{"compound": "ordered In0.5Al0.5Bi", "space_group": "I-42d, No. 122", "system": "(110) slab, thickness t = 4.6 Å", "method": "vdW-DF3-opt1", "remark": "doubtful: it includes the strain energy of another functional's geometry", "specific surface energy [J/m^2]": 0.41}
{"compound": "Ni2Y2Se", "space_group": "R-3m, No. 166", "system": "(11-20) slab, thickness t = 7.8 Å", "method": "r2SCAN", "net spin moment [μB/atom]": 0.00}
{"compound": "Ba3Sb2P", "space_group": "P-62m, No. 189", "system": "Sn_Sb defect, 8.33% Sn substitution", "method": "HSE06", "remark": "doubtful", "theoretical width of the largest electronic gap close to EF [eV]": 0.435, "theoretical E_gap (HOMO-LUMO) [eV]": 0.435}
{"compound": "NiV2O6", "space_group": "Amm2", "method": "r2SCAN", "net spin moment [μB/atom]": 0.22}
{"compound": "Os3UB2", "space_group": "P6/mmm, No. 191", "system": "neutral U_Os defect, cell size N_atoms = 36", "method": "PBEsol", "remark": "doubtful", "density of states within about 0.4 eV of the Fermi energy [states/eV per atom]": 0.809, "total magnetization of the cell [Bohr magnetons]": 6.255, "largest single-site spin moment (m_max) [Bohr magnetons]": 1.305}
{"compound": "MoNb5Ti2", "space_group": "I4/mmm, No. 139", "system": "(100) slab, thickness t = 11.4 Å", "method": "rev-vdW-DF2", "density of states within about 0.2 eV of the Fermi energy [states/eV per atom]": 1.556}
{"compound": "SnInPd4Ca2", "space_group": "P-3m1, No. 164", "method": "HSE06", "density of states within about 0.4 eV of the Fermi energy [states/eV per atom]": 0.374}
{"compound": "AuPd2Zr2", "space_group": "Cmcm, No. 63", "system": "(001) slab, thickness t = 7.3 Å", "method": "HSE06", "remark": "doubtful: it includes the strain energy of another functional's geometry", "specific surface energy [J/m^2]": 1.52}